Simulation summary

Within r2SCAN meta-GGA, Ru2SnPb3 (space group Fmm2) is found to have an enthalpy of formation of 0.16 eV/atom.